Calculated properties

Th2Ag2TlPb (space group P3m1); PBEsol; logarithmic mean energy of the phonons that couple: 8.1 meV; London penetration depth without defects: 94 nm; coherence length without defects: 2215 nm; product of λ and the phonons' mean square energy: 33 meV²
Lu₂S (space group P-3m1); PBEsol; logarithmic mean energy of the phonons that couple: 11.6 meV; product of λ and the phonons' mean square energy: 100 meV²
LaIr₃Al₂ (space group P6/mmm); PBEsol; logarithmic mean energy of the phonons that couple: 7.4 meV; London penetration depth without defects: 55 nm; coherence length without defects: 35 nm; spread of the superconducting gap over the Fermi surface: 97 %; product of λ and the phonons' mean square energy: 176 meV²
Zr₆TcPb₂ (space group P-62m); PBEsol; logarithmic mean energy of the phonons that couple: 11.9 meV; London penetration depth without defects: 80 nm; coherence length without defects: 53 nm; spread of the superconducting gap over the Fermi surface: 44 %; product of λ and the phonons' mean square energy: 156 meV²